Computed values

According to MACE-MPA-0 (machine-learned potential), AuCdY4Zn2 (space group Pmm2) (1/1 SL) has a Debye temperature derived from elastic moduli of 240.7 K.
According to hybrid DFT (HSE06), AlGaIn2Ta2Zr2 (space group P4mm) (2/2 SL) has a theoretical bandgap of 0.00 eV.
According to hybrid DFT (HSE06), Mo2NiPt (space group Pmm2) (3/3 SL) has a formation energy of -0.09 eV/atom.
According to DFT (LDA), HfMn2P2 (space group I4/mmm) has a theoretical bandgap of 0.00 eV.
According to DFT (r2SCAN), CuPZr4 (space group P4/mcc) has a formation energy of -0.62 eV/atom.
At the r2SCAN+rVV10 level, CoHf2Sb (space group P21/m) shows a formation energy of -0.50 eV/atom.
At the DFT-PBEsol level, Al2Au2Ba (space group P4/nmm) (remark: doubtful) shows an index of refraction n for 589 nm light of 1.899.
At the GFN1-xTB (tight binding) level, AsIn4P2Sb (space group I-4) shows a VRH shear modulus G of 14.87 GPa, an isotropic Young's modulus in the Voigt–Reuss–Hill (VRH) scheme of 41.18 GPa, a c11 of 74.18 GPa, a c12 of 51.71 GPa, a c13 of 52.26 GPa and a c33 of 72.11 GPa.
At the DFT (r2SCAN) level, GdIr2Ti2 (space group I4/mmm) shows a mean density of states in a window of roughly ±0.4 eV centred on E_F of 0.784 states/eV per atom, a spin polarization around the Fermi energy of 2.41 % and a max. atomic spin moment m_s of 7.316 μ_B.
According to PBEsol+SOC, Co2FePd3Pt2 (space group I4mm) (1/1 SL) has a net spin moment of 1.00 Bohr magnetons per atom.
According to DFT (LDA), HfS2 (space group P63/mmc) (remark: doubtful: it includes the strain energy of another functional's geometry) has a formation energy of -1.48 eV/atom.
According to DFT (LDA), CdS2Zn (space group R3m) has a V/N of 21.4 Å³ per atom.
According to PET-OMAD-S (machine-learned potential), Ga2SSeTe (space group Cc) has a B_0 of 24 GPa.
According to DFT-PBEsol, S4SrY2 (space group P2/m) has a reciprocal of the direction-averaged inverse hole effective mass of 0.697 m0.
According to hybrid DFT (HSE06), CuHf2Pd (space group P4mm) (1/1 SL) has a formation energy of -0.48 eV/atom.
At the MACE-MPA-0 (machine-learned potential) level, TiNi2Al2 (space group R3m) shows a B_0 of 119 GPa.